DFT results

ordered In7.5Ga4.5Te6Se5As in #8, close pair
functional: HSE06+D3(BJ)
remark: doubtful: the cells may differ in a second way, such as a distortion that only some of them made, so their differences needn't come from the stated change
calculated largest energy gap near the Fermi level: 0.822 eV
calculated energy gap between occupied and unoccupied states: 0.822 eV

W3CrTa4N4 in #107
functional: HSE06
calculated band gap: 0.0 eV

ordered Sc0.375In0.375Ga0.25N in #8, neutral gallium-on-indium antisite defect (site 3 of 3), 48-atom cell
functional: PBEsol
calculated largest energy gap near the Fermi level: 1.372 eV
calculated energy gap between occupied and unoccupied states: 1.372 eV

Mo4VGe3 in #140, (101) surface plane, 8.7 Å film
functional: PBEsol
calculated band gap: 0.0 eV

Nb2FeO6 in #12, (001) surface plane, 17.9 Å film
functional: PET-OMat-S (machine-learned potential)
surface formation energy: 0.8 J m-2

SnCs2Cl2I2 in #139, (100) surface plane, 5.5 Å film
functional: HSE06
electron affinity χ: 2.1 eV

AlMn2O6 in #162
functional: HSE06
spin polarization near the Fermi level: 100 %
maximum local spin moment: 2.693 Bohr magnetons

TcBa3O6 in #12, (010) surface plane, 12.0 Å film
functional: PBEsol
calculated band gap: 0.0 eV

CoAgCl3, neutral missing chlorine atom (site 1 of 3) in a sheet, 20-atom cell
functional: HSE06
remark: not the ground state; doubtful: the run may have ended in a false, metastable or unconverged electronic or spin state
ionization energy: 6.8 eV

SnCd3Se4 in #123
functional: PBEsol
N(E) within ~0.4 eV of E_F: 0.172 states/eV per atom

Nb2Ba3S7 in #139, neutral missing barium atom (12-fold site), 24-atom cell, from the pure elements
functional: r2SCAN
formation enthalpy: 5.6 eV

CuAu8Ge2 in #12, neutral nitrogen interstitial, 33-atom cell
functional: r2SCAN
max. displacement of host atoms: 0.732 Å

ordered Ga2S1.5Te1.5 in #8
functional: r2SCAN+D3(BJ)
N(E) within ~0.2 eV of E_F: 0.181 states/eV per atom

Pt2ZnGa2 in P4/mbm, (100) surface, 10.4 Å film
functional: HISS
calculated band gap: 0.0 eV

Cd2MgSe3 in #8, neutral native cadmium interstitial, 24-atom cell, from the pure elements
functional: r2SCAN-L
remark: doubtful: it includes the strain energy of another functional's geometry
formation enthalpy: 2.7 eV

MnCrY2O6 in #14, neutral manganese-on-yttrium antisite defect, 40-atom cell, from the pure elements
functional: vdW-DF2
remark: not the ground state; doubtful: it includes the strain energy of another functional's geometry
formation enthalpy: 5.3 eV

Al5NiLa3 in #157, neutral nickel-on-aluminum antisite defect (9-fold site), 27-atom cell, from the pure elements
functional: PBEsol
formation enthalpy: -0.1 eV

imiterite (HgAg2S2) in #14
functional: r2SCAN+D3(BJ)-ATM
formation enthalpy: -0.2 eV per atom

NbW3S3Se5 in Pm, As substituting for S (site 2 of 3), 1 in 6
functional: PET-OMat-S (machine-learned potential)
remark: doubtful: it includes the strain energy of another functional's geometry
energy of substitution: 1.5 eV

Sn2O3 in #148, isolated sheet, 1 layer
functional: SOGGA
electron affinity χ: 2.5 eV

ZrS2I2 in #12, isolated sheet, 2 layers
functional: r2SCAN+D3(BJ)
cleavage energy E_cl: 0.2 J m-2

Zr3GeN in #63, substitutional hafnium on the zirconium site (14-fold site), 1 in 18
functional: PBEsol
energy of substitution: 0.1 eV

BiNbO4 in C2/c
functional: PBEsol
average electron effective mass: 1.12 m₀

YMn2B2 in I4/mmm, Al substituting for B, 1 in 10
functional: HSE06
remark: doubtful: the cell isn't fully relaxed
N(E) within ~0.4 eV of E_F: 0.318 states/eV per atom
spin polarization near the Fermi level: 37.10 %
total spin magnetic moment of the cell: 34.13 Bohr magnetons
maximum local spin moment: 3.646 Bohr magnetons